the gas-phase ion-pair formation e⁻ + BEtCl → BCl⁻ + C2H5⁺ + e⁻ was studied in r2SCAN-D4//ωB97X-D3(BJ) (remark: not checked against measurements), where its 0 K thermochemical threshold energy equals 10.90 eV.
Within B2GP-PLYP-D3(BJ)//ωB97X-D3(BJ), the gas-phase dissociative electron attachment e⁻ + InMe(NEtMe) → In(NEtMe)⁻ + CH3 (remark: not checked against measurements) is found to have a 0 K thermochemical threshold energy of 0.60 eV.
the gas-phase ion-pair process e⁻ + Co(SiH3)(CO) → Co(CO)⁺ + SiH3⁻ + e⁻ was studied in B2GP-PLYP-D3(BJ)//ωB97X-D3(BJ) (remark: not checked against measurements), where its 0 K thermochemical threshold energy equals 8.32 eV.
the dipolar dissociation (DD) channel e⁻ + Nb(SiH3)Cl4 → Cl⁻ + [Nb(SiH3)Cl3]⁺ + e⁻ (gas phase) was studied in r2SCAN-D4//ωB97X-D3(BJ) (remark: not checked against measurements), where its 0 K thermochemical threshold energy equals 7.45 eV.
Within B2GP-PLYP-D3(BJ)//ωB97X-D3(BJ), the appearance of F⁺ from gaseous C2F3 under electron impact (co-products: C2F2 + 2 e⁻) (parent molecule: trifluorovinyl radical) (remark: not checked against measurements) is found to have a 0 K thermochemical threshold energy of 20.44 eV.
Within B2GP-PLYP-D3(BJ)//ωB97X-D3(BJ), the gas-phase DEA channel Au(OH) + e⁻ → Au⁻ + OH (remark: not checked against measurements) is found to have a 0 K thermochemical threshold energy of 0.17 eV.
dissociative electron attachment to gas-phase SbH2(NH2) yielding SbH(NH2)⁻ + H was studied in PBE0-D3(BJ)//ωB97X-D3(BJ) (remark: not checked against measurements), where its 0 K thermochemical threshold energy equals 1.61 eV.
the gas-phase dissociative ionization e⁻ + PH2(NHMe) → PH2 + NHMe⁺ (rearranged) + 2 e⁻ was studied in CCSD(T)//ωB97X-D3(BJ) (remark: not checked against measurements), where its 0 K thermochemical threshold energy equals 8.98 eV.
Within r2SCAN-D4//ωB97X-D3(BJ), the gas-phase dissociative electron attachment e⁻ + Si(tBu)Cl3 → SiCl3⁻ + tBu (remark: not checked against measurements) is found to have a 0 K thermochemical threshold energy of 0.54 eV.
Within B2GP-PLYP-D3(BJ)//ωB97X-D3(BJ), the gas-phase dissociative ionization e⁻ + GeMe(OMe)3 → GeMe(OMe)2⁺ + OCH3 + 2 e⁻ (remark: not checked against measurements) is found to have a 0 K thermochemical threshold energy of 10.52 eV.
the dissociative attachment process e + SiHFBr2 → H⁻ + SiFBr2 in the gas phase was studied in PBE0-D3(BJ)//ωB97X-D3(BJ) (remark: not checked against measurements), where its 0 K thermochemical threshold energy equals 3.09 eV.
dissociative electron attachment to gas-phase SnHBr3 yielding SnBr3⁻ + H was studied in B2GP-PLYP-D3(BJ)//ωB97X-D3(BJ) (remark: not checked against measurements), where its 0 K thermochemical threshold energy equals -1.34 eV.
the gas-phase electron-impact dissociative ionization e + Ni(C2H4)(CO) → Ni(CO)⁺ + C2H4 + 2e was studied in PBE0-D3(BJ)//ωB97X-D3(BJ) (remark: not checked against measurements), where its 0 K thermochemical threshold energy equals 9.05 eV.
the gas-phase ion-pair formation e⁻ + Al(OH2) → Al⁻ + H2O⁺ + e⁻ was studied in ωB97M-V//ωB97X-D3(BJ) (remark: not checked against measurements; a structure keeps a stray imaginary mode; the neutral has a lower form), where its 0 K thermochemical threshold energy equals 12.47 eV.
Within B2GP-PLYP-D3(BJ)//ωB97X-D3(BJ), the gas-phase dissociative electron attachment e⁻ + Nb(O)Me2 → Nb(O)Me⁻ + CH3 (remark: not checked against measurements; a ground state's spin is unsure) is found to have a 0 K thermochemical threshold energy of 2.08 eV.
the gas-phase dissociative ionization e⁻ + SiF(NMe2)2 → SiF(NMe2)⁺ + NMe2 + 2 e⁻ was studied in ωB97M-V//ωB97X-D3(BJ) (remark: not checked against measurements), where its 0 K thermochemical threshold energy equals 10.68 eV.